First-principles data

crystal	symmetry	functional	result
Tl3Bi2ScS6	C2/m, #12	r²SCAN+rVV10	average QTAIM atomic volume of Tl 29.0 Å³; average QTAIM atomic volume of Bi 21.6 Å³; average QTAIM atomic volume of Sc 10.5 Å³; average QTAIM atomic volume of S 27.5 Å³
ThCr2Si2-type TlCo2S2	I4/mmm, #139	r2SCAN	C_abs/V of a small sphere in water (400–700 nm) 14 μm²/μm³; C_abs/V of a small sphere in water (700–1350 nm) 3.8 μm²/μm³
Cr2AlB2	P4/mbm	r2SCAN	maximum sphere-projected spin moment 0.48 μB; mean spin splitting ⟨ΔE_s⟩ of the filled bands (topmost 1 eV) 0.056 eV; splitting between spin-up and spin-down bands averaged over the bottom 1 eV of empty states 0.051 eV; max. current spin polarization P_max 6 %; energy change from the most favourable altermagnetic order to the most favourable competing order 4.0 meV per magnetic atom
Nb2Ni2Ir	P4/mbm	r2SCAN	number of electrons in occupied 4d states per Nb atom 4.3; occupied Nb 4d band centre relative to E_F -3.14 eV; number of electrons in occupied 3d states per Ni atom 8.7; occupied Ni 3d band centre relative to E_F -2.87 eV; number of electrons in occupied 5d states per Ir atom 7.9; occupied Ir 5d band centre relative to E_F -3.30 eV
Rh4IrCu	C2/m, #12	r2SCAN	Rh 4d contribution to N(E_F) in states per eV per Rh atom 1.62; Ir 5d contribution to N(E_F) in states per eV per Ir atom 0.98; Cu 3d contribution to N(E_F) in states per eV per Cu atom 0.46
Cs2ZrI2Br4	I4/mmm, #139	HSE06	theoretical min. direct gap 3.15 eV; theoretical E_g (with SOC) 2.89 eV; theoretical direct gap E_g,dir with spin-orbit coupling included 2.89 eV
BaCm(CO3)2F	R-3m, #166	r2SCAN	hole effective mass in the ab plane 1.7 m₀
Rb2Cu3MgF12	R-3m	r2SCAN	magnetization M 0.1 μB per atom
BaBSe3	C2/m, #12	r²SCAN+rVV10	E_f -1.0 eV per atom
CH6Br3CaP	P1	r²SCAN+rVV10	number of electrons in occupied 2p states per C atom 3.5; number of electrons in occupied 3p states per P atom 2.9; number of electrons in occupied 1s states per H atom 0.7; VBM-referenced center of mass of the occupied H 1s partial DOS -5.32 eV; number of electrons in occupied 4p states per Br atom 5.7; VBM-referenced center of mass of the occupied Br 4p partial DOS -0.86 eV
ScGa	Cmmm, #65	r2SCAN	number of electrons in occupied 3d states per Sc atom 1.9; occupied Sc 3d band centre relative to E_F -1.77 eV; number of electrons in occupied 4s states per Ga atom 1.2; occupied Ga 4s band centre relative to E_F -6.65 eV; number of electrons in occupied 4p states per Ga atom 2.4; occupied Ga 4p band centre relative to E_F -2.64 eV
V3GaC	Cmcm, #63	r2SCAN	reflectance at a wavelength of 450 nm 51 %; reflectance at a wavelength of 550 nm 52 %; reflectance at a wavelength of 633 nm 54 %; reflectance at a wavelength of 650 nm 54 %
La2Rh5As2	P4/mmm	r2SCAN	ε″ (interband, 3 eV) 11; ε″ (interband, 5 eV) 7.3
CaLa3Bi4	Pm-3m	r²SCAN+rVV10	average net Bader charge per Ca atom 1.40 e; average net Bader charge per La atom 1.54 e; average net Bader charge per Bi atom -1.51 e
Sc6SbAs5	C2/m	r2SCAN	Sc 3d contribution to N(E_F) in states per eV per Sc atom 0.15; Sb 5s contribution to N(E_F) in states per eV per Sb atom 0.00; Sb 5p contribution to N(E_F) in states per eV per Sb atom 0.12; As 4s contribution to N(E_F) in states per eV per As atom 0.00; As 4p contribution to N(E_F) in states per eV per As atom 0.072
LaScIn	P4/nmm, #129	r2SCAN	number of electrons in occupied 5s states per In atom 1.2; occupied In 5s band centre relative to E_F -5.49 eV; number of electrons in occupied 5p states per In atom 2.6; occupied In 5p band centre relative to E_F -1.30 eV